Ti_Cu substitutional defect at the (101) symmetric [010]-tilt grain boundary in θ-CuAl2, one segregated atom for every 0.92 nm² of boundary
functional: r2SCAN
remark: not checked against measurements; a lower structure of the clean boundary exists; the solute relaxes over 1 Å off that site
segregation energy from a substitutional site in bulk CuAl2 (negative if bound) (most stable site): -0.43 eV